Computed values

monoclinic Ta2Nb4N3 (C2/m) | PET-OMAD-S (machine-learned potential) | atomic volume 13.2 Å³ per atom
α-LiAlO2 (R-3m), P substituting for O, under -0.75% of biaxial strain in the (0001) plane ({111} on the underlying cubic axes), 1 in 14 | DFT (PBEsol) | total spin moment m_s of the cell 1 μ_B | maximum site-projected spin moment 0.308 μ_B
cubic Mg3Ni20B6 (Fm-3m), Co dopant on a Ni site (14-fold site), 1 in 20 | DFT (PBEsol) | substitution energy E_sub 0.40 eV
rhombohedral Ca2NI (R-3m), neutral I-site vacancy, 28-atom cell | DFT (PBEsol) | mean outward NN displacement Δr around the defect -0.023 Å | maximum change in position of a host atom 0.059 Å
cubic LiNiAl2 (Fm-3m) | DFT (PBEsol) | density of electronic states g(E) within roughly 0.2 eV on either side of the Fermi level 0.251 states/eV per atom | mean carrier speed at the Fermi energy 9.316 10⁵ m/s
tetragonal InAlN2 (I-42d) | DFT (PBEsol) | atomic volume 12.7 Å³ per atom
Y8Sc4In4SN15 (I4mm) | r2SCAN meta-GGA | theoretical largest eigenvalue gap in the neighborhood of the Fermi level 0.871 eV | theoretical energy gap between occupied and unoccupied states 0.000 eV
monoclinic Hf2CN (C2/m), (010) facet, 6.5 Å film | r2SCAN meta-GGA (remark: doubtful) | density of electronic states g(E) within roughly 0.2 eV on either side of the Fermi level 0.541 states/eV per atom
AlIn4GaTe3Se3, nanosheet | r2SCAN meta-GGA (remark: doubtful) | electron affinity 3.78 eV
monoclinic Zn2SnSiN4 (Pc) | DFT (PBEsol) | average distance from Sn to its 4 nearest neighbors 2.035 Å
cassiterite (SnO2), (001) facet, 8.0 Å film | HSE06@PBE | IP 7.86 eV; vs experimental value: SnO2 (P42/mnm): ionisation energy 8.6 eV
tetragonal RuRhAl2 (P4/mmm) | DFT (PBEsol) | length of lattice vector a 2.971 Å | c lattice constant 5.951 Å | crystal density 8.154 g/cm³ | mean nearest-neighbour (NN) spacing 2.565 Å | shortest interatomic distance 2.556 Å
orthorhombic Si2N2O (Cmc21), (010) facet, 5.5 Å film | r2SCAN meta-GGA | electron affinity 3.50 eV
α-GeSe (Pnma), sheet, 2 layers | rev-vdW-DF2 | mean nearest-neighbour (NN) spacing 2.558 Å | thickness excluding van der Waals radii 8.144 Å | avg. interlayer spacing 5.552 Å
trigonal HfZr3Se8 (P-3m1) | PBE+D3(BJ) | incompressibility 36 GPa
monoclinic ZrTi3Si4 (Pm), Hf dopant on a Zr site, 1 in 4 | vdW-DF-cx (remark: doubtful: it includes the strain energy of another functional's geometry) | substitution energy E_sub 0.21 eV
GeSi2 (P3m1), (11-20) surface, 7.8 Å film, hydrogen-capped | DFT (PBE) | electron affinity 3.42 eV
tetragonal TlInClBr (P4mm) | DFT (PBE) | atomic volume 31.5 Å³ per atom
ZrCl4 (P2/c) | PET-MAD-S 1.6+D3(BJ) (machine-learned potential) | E_f -2.16 eV atom⁻¹; vs experimental value: formation enthalpy -980.52 kJ/mol, or -2.0325 eV/atom (polycrystal, 298.15 K, chlorination calorimetry)
triclinic Li2Al2SiGe3O12 (P1) | DFT (PBE) | average distance from Si to its 4 nearest neighbors 1.651 Å
tetragonal CuSnO2 (P4mm), nanosheet, 1 layer | vdW-DF2 (remark: doubtful) | density of electronic states g(E) within roughly 0.2 eV on either side of the Fermi level 0.237 states/eV per atom
trigonal TaSi3C4 (P3m1), neutral Si-site vacancy (site 2 of 3), 32-atom cell | DFT (PBEsol) | density of electronic states g(E) within roughly 0.4 eV on either side of the Fermi level 0.245 states/eV per atom
rhombohedral Al3InAsSb3 (R3m), (11-20) facet, 4.3 Å film | rev-vdW-DF2 | electron affinity 3.47 eV
h-MgO, (11-20) facet, 7.0 Å film | HSE06@PBE | IP 6.61 eV; vs experimental value: MgO (Fm-3m): ionisation energy 6.7 eV (MIES)